Calculated properties

H₂* -> 2 H* on Si-terminated TaSi₂(101̄2) by RPBE//rev-vdW-DF2 (remark: not checked against measurements) → reaction energy (each species adsorbed separately) -0.44 eV